DFT results

## Pt4V in No. 87, (101) surface, slab thickness = 9.8 Å
vdW-DF-cx results
electron work function: 5.30 eV

## Ru2MoNb3 in No. 65, (100) surface, slab thickness = 8.9 Å
r²SCAN results
electron work function: 4.51 eV

## Ir2Zn2B in P4/mbm, (100) surface, 8.5 Å film
HSE06 results
electron work function: 4.18 eV

## Ni4PdFe in No. 12, (100) surface, slab thickness = 15.1 Å
PBEsol results
electron work function: 4.63 eV

## HgTl in Pm-3m, (110) surface, 13.3 Å film
vdW-DF results
remark: doubtful
electron work function: 3.07 eV

## Zr2TaRh in P4/mmm, (110) surface, 7.0 Å film
r²SCAN+rVV10 results
electron work function: 4.18 eV

## BiSn2Au6 in No. 15, (001) surface, slab thickness = 7.0 Å
HSE06 results
electron work function: 4.33 eV

## Mg2La3Au3Sn in Amm2, (010) surface, 19.6 Å film
vdW-DF-cx results
electron work function: 2.40 eV

## Cu2Pt in No. 141, (001) surface, slab thickness = 22.3 Å
PBEsol results
electron work function: 5.37 eV

## BiPtBa in No. 194, (11-20) surface, slab thickness = 7.0 Å
r²SCAN results
electron work function: 3.46 eV

## BiSc2SbTe6, Br(Te) (site 1 of 6) in a sheet, 1 in every 12 substituted
LDA results
remark: doubtful
electron work function: 4.75 eV

## Sn2Al3CoSc3 in No. 189, (10-10) surface, slab thickness = 18.0 Å
r²SCAN results
electron work function: 3.93 eV

## Al3Ag4, thin film exposing the (100) face, parent-cubic {211} orientation, thickness of about 11 Å, with replacement of the outermost silver by lithium
PBEsol results
electron work function: 2.88 eV

## AlGaPdLa in No. 160, (11-20) surface, slab thickness = 4.2 Å
HSE06 results
electron work function: 3.72 eV

## Cu5Al, (10-10) film, about 8 Å thick ({11-20} on the underlying hexagonal axes)
HSE06 results
electron work function: 4.43 eV

## Mg5Zn in R32, (10-10) surface, 4.6 Å film
HISS results
electron work function: 3.52 eV

## SnZr3 in No. 63, (001) surface, slab thickness = 10.3 Å
r²SCAN results
electron work function: 4.05 eV

## NbTaN in No. 11, (010) surface, slab thickness = 9.3 Å
HSE06 results
electron work function: 3.51 eV

## SrRh2Sn2 in I4/mmm, (101) surface, 8.2 Å film
HSE06 results
electron work function: 3.94 eV

## NiFeCaSi2 in No. 119, (100) surface, slab thickness = 5.8 Å
PBEsol+SOC results
electron work function: 3.97 eV

## In4MgCa3 in No. 123, (110) surface, slab thickness = 13.1 Å
HSEsol results
remark: doubtful: the cell's symmetry or starting geometry may have kept it from a lower structure
electron work function: 3.41 eV

## Zr5Ga3, (101) film, about 7 Å thick
N12 results
electron work function: 3.43 eV

## MgHf4N5 in I4/m, (100) surface, 10.6 Å film
PBEsol results
electron work function: 2.47 eV

## RuV7 in No. 139, (100) surface, slab thickness = 8.4 Å
HSE12 results
electron work function: 4.87 eV